Calculations on Mo(CO)6 adsorbed on a full inhibitor layer of (dimethylamino)dimethyl(octyl)silane (bound by SiMe2(nOct)(NMe2) + H* → SiC10H23* + C2H7N; 2.8 per nm²), less one molecule per cell, on amorphous SiO2 with 4.1 OH per nm² (1.45 nm² cell) with optB88-vdW//r2SCAN+rVV10 (remark: not checked against measurements; a better pose may have been missed; one patch of a glass that a learned potential made; the reference layer relaxed to a lower form; the slab has a lower form) yield a molecular adsorption energy (negative if bound) of -0.75 eV. With rev-vdW-DF2//r2SCAN+rVV10, we obtain for the reaction C7H5O2* → C7H5O* + O* at a full inhibitor layer of benzoic acid (bound by PhCOOH → C7H5O2* + ½ H2; 5.6 per nm²) on bare TiN(100) slab (1.78 nm² supercell) (remark: r2SCAN+rVV10 missed its lab check on layers' densities and losses; the products may lie far above their lowest places) a reaction energy (to the adsorbed products) of 2.45 eV. Calculations on the reaction [C8H17O3P]H* + HfCl4 → [C8H17O3P]HfCl3* + HCl at a full inhibitor layer of octylphosphonic acid (bound by OctPO3H2 + NH2* → PC8H18O3* + NH3; 4.3 per nm²) on amorphous Si3N4 with 4.3 NH2 and 4.3 NH per nm² (1.16 nm² cell, gas at 10 Pa) with transition-state theory on rev-vdW-DF2//r2SCAN+rVV10 (remark: not checked against measurements; a chelated product may be lower; from a constrained structure, not a true saddle; its edge-sharing tetrahedra may be unusually reactive; one patch of a glass that a learned potential made; the slab has a lower form; the top may be a constrained point on the way into the layer; with estimated vibrations) yield a log10 of the net rate per site in s⁻¹, ignoring competing reactions (150 °C) of -19.5, a log10 of the net rate per site in s⁻¹, ignoring competing reactions (250 °C) of -16.0 and a log10 of the net rate per site in s⁻¹, ignoring competing reactions (350 °C) of -13.7. Calculations on the reaction Si-H* + MoF6 → Si-MoF5* + HF on hydrogen-terminated 4H-SiC(0001) surface with one H bonded to each topmost Si (cell footprint 0.98 nm², gas pressure set to 10 Pa) with transition-state theory on rev-vdW-DF2//r2SCAN+rVV10 (remark: this method missed its lab check on sticking probabilities; an electron probably moves on adsorption; its electronic state is in doubt; on the hexagonally stacked one of this polytype's two terraces; with estimated vibrations) yield a log10 of the rate constant of the reaction from the adsorbed state in s⁻¹ (250 °C) of -12.5. Calculations on the reaction Si3H8 → SiH(SiH3)2* + H* on amorphous HfO2 with 6.7×10¹⁴ OH/cm² (1.19 nm² supercell) with ωB97M-V//r2SCAN+rVV10 (remark: r2SCAN+rVV10 missed its lab check on barriers; one patch of a glass that a learned potential made) yield an activation barrier (from the adsorbed state) of 1.22 eV and a transition-state energy (relative to the separated reactants) of 0.33 eV. With transition-state theory on rev-vdW-DF2//r2SCAN+rVV10, we obtain for the reaction HfCp(NMe2)3 → C11H22HfN3* + H* (by C-H scission; HfCp(NMe2)3 = (cyclopentadienyl)tris(dimethylamido)hafnium) at a full inhibitor layer of butanoic acid (bound by nPrCOOH → C4H7O2* + ½ H2; 6.1 per nm²), less one molecule per cell, on bare Cu(111) (1.48 nm² cell, gas at 10 Pa) (remark: not checked against measurements; a higher saddle may lie on the way; a product has no bond to the surface, and might desorb; an unconfirmed saddle; the inhibitors move aside, over an unknown barrier; with estimated vibrations) a log10 of the reverse rate constant in s⁻¹ (250 °C) of -2.4. Calculations on the reaction Mo(cht)(CO)3 → Mo(cht)(CO)2* + CO* (Mo(cht)(CO)3 = tricarbonyl(cycloheptatriene)molybdenum) at a full inhibitor layer of aniline (bound by aniline → C6H6N* + ½ H2; 2.7 per nm²) on clean W(110) (cell footprint 1.48 nm², gas pressure set to 10 Pa) with transition-state theory on r2SCAN+rVV10 (remark: not checked against measurements; from a constrained structure, not a true saddle; the product can fall back, so it assumes a further step that takes 1 s; with estimated vibrations) yield a log10 of the net rate per site in s⁻¹, ignoring competing reactions (150 °C) of 4.1, a log10 of the net rate per site in s⁻¹, ignoring competing reactions (250 °C) of 0.2 and a log10 of the net rate per site in s⁻¹, ignoring competing reactions (350 °C) of -2.7. With transition-state theory on ωB97M-V//r2SCAN+rVV10, we obtain for the reaction Mo(cht)(CO)3 → Mo(cht)(CO)2* + CO (Mo(cht)(CO)3 = tricarbonyl(cycloheptatriene)molybdenum) on hydroxylated monoclinic ZrO2(-111) with 4.5 bridging OH nm⁻² (cell footprint 1.33 nm², gas pressure set to 10 Pa) (remark: r2SCAN+rVV10 missed its lab check on sticking probabilities; a lower, reacted state exists; includes a rearrangement of the surface; the saddle may be that of another motion; with estimated vibrations) a log10 of the net rate per site in s⁻¹, ignoring competing reactions (150 °C) of -11.8, a log10 of the net rate per site in s⁻¹, ignoring competing reactions (250 °C) of -10.0, a log10 of the net rate per site in s⁻¹, ignoring competing reactions (350 °C) of -8.7 and a log10 of the net rate per site in s⁻¹, ignoring competing reactions (450 °C) of -7.7.